DFT results

a collision-limit estimate on ωB97M(2)//PBE0-D3(BJ) gives the gas-phase reaction ZrCl2(NMe2)2 → ZrCl2(NMe2) + NMe2 (remark: not checked against measurements) a maximum possible log10 k∞ at 200 °C, k∞ in s⁻¹ of -22.3, a maximum possible log10 k∞ at 300 °C, k∞ in s⁻¹ of -15.0 and a maximum possible log10 k∞ at 400 °C, k∞ in s⁻¹ of -10.0.

HSE gives LuNiBC (space group P4/nmm) (r2SCAN structure) an a-axis ρ₀λ figure of merit in the constant-mean-free-path approximation of 23.8 ×10⁻¹⁶ Ω m², a resistivity–mean free path product for transport along c, constant-λ approximation of 22.2 ×10⁻¹⁶ Ω m² and a resistivity times electron mean free path (same λ for all states, from the directional mean of the conductivity) of 23.2 ×10⁻¹⁶ Ω m².

RPBE//r2SCAN+rVV10 gives a neutral Al atom on Si's site in unpassivated, adsorbate-free Si(001) surface, 2×1 (slab model with a 2.36 nm² lateral cell) (remark: r2SCAN+rVV10 missed its lab check; includes a rearrangement of the surface; may include the trapping of the dopant's carrier) an E(layer 3, under a dimer row) − E(layer 9) of -0.71 eV and a ΔE_seg (L9 → L4, sub-dimer-row site), <0 favourable of -0.29 eV.

B3LYP-D4/C-PCM gives aqueous-phase Si-N cleavage by HF + AcOH in SiF3-NHSiH3 (SiN cluster model) (3 extra explicit H2O, [preassociated etchant] = 1 M, associative mechanism) (remark: this method missed its lab check; ωB97M-V's Si-N barriers are far below those from measured etch rates) a ΔG at 25 °C from the lower to the upper of the two points defining the ωB97M-V barrier of 43.6 kJ/mol.

ωB97M-V//ωB97X-D3(BJ) gives gaseous pyrrolidine a ΔE_relax (cation, neutral geometry → cation geometry) of -1.02 eV.

rev-vdW-DF2 gives CH3CHCH2 adsorbed on Si-terminated MnP-type RhSi(011) (axes b < a < c) (remark: this method missed its lab check on binding energies) a Gibbs adsorption energy within the harmonic approximation at 200 °C and 10 Pa of 0.39 eV, a Gibbs adsorption energy within the harmonic approximation at 300 °C and 10 Pa of 0.67 eV and a Gibbs adsorption energy within the harmonic approximation at 400 °C and 10 Pa of 0.94 eV.

r2SCAN ΔSCF on HSE06 geometries predicts that an O atom (bonded to 2 Si at 1.61 to 1.66 Å with an angle of 133°; 5.2 Å from the defect's centre; 1.6 Å into the amorphous SiO2 from the interface) at a regular Si-Si bond with added F (charge -1; 0.4 Å into the Si from the interface) in a stack of SiO2 film on the Si(001) substrate in model 3 (remark: atoms' shifts narrowly missed their lab check; one small model of the interface; the passivant doesn't stay bonded at the defect; the named bond stays whole, and another breaks) has an O 1s CLS vs. the same atom with the defect absent of -0.63 eV.

HISS gives tungsten at an interstitial site in 4H-carborundum (spin-polarized, total moment 0 μB at charge state +4 and 1 μB at charge state +3) (remark: an unsure charge correction; such values missed their lab check) a PL FWHM (0 K, electron capture, initial charge +4) of 0.39 eV.

RPBE//r2SCAN+rVV10 predicts that the etch reaction CuCl2(s) + DME(g) → CuCl2(DME)(g) (DME = 1,2-dimethoxyethane) of periodic bulk crystal of CuCl2 (space group C2/m) (remark: only r2SCAN+rVV10 has a lab check's verdict) has an overall reaction energy per atom removed of 0.30 eV.

r²SCAN gives an O atom (bonded to 2 In and 1 Ga; 3.16 Å from the defect) at an O vacancy holding one H (charge -1; as H on metal; the missing O was bonded to 3 In; nearest metals Ga at 1.6 Å, In at 2.1 Å, In at 2.1 Å, In at 2.2 Å and In at 3.9 Å) in amorphous In-Ga-Zn oxide (In:Ga:Zn = 10:1:1) (remark: such values missed their lab check; a learned potential made the glass; it may ionize in a larger cell; metals trap two of the electrons, and in HSE06 such forms are almost never as stable as charge +1) a ¹⁷O NMR quadrupolar coupling parameter C_Q of 6.43 MHz and an asymmetry parameter of the nuclear quadrupole interaction of 0.12.

r2SCAN+rVV10 gives tetragonal (P42/nmc) HfO2 with N on 3.12% of the anion sites and F on 3.12% of the anion sites (supercell of Hf32O60N2F2, σij = 0 for all components) (remark: not checked against measurements; the tetragonal cell is distorted, and is tetragonal only on average) a Hill bulk modulus, BH of 205 GPa and an isotropic aggregate shear modulus, (GV + GR)/2 of 81 GPa.

r²SCAN gives an O atom (bonded to 1 In and 3 Zn at 1.89 to 2.17 Å) (the higher in coupling of 2 such) in a-InGaZnO4 (cooling rate 270 K/ps) (pristine structure from quench run 8) (remark: such values missed their lab check; a learned potential made the glass) a ¹⁷O NMR quadrupolar coupling parameter C_Q of 3.57 MHz and an asymmetry parameter of the nuclear quadrupole interaction of 0.44.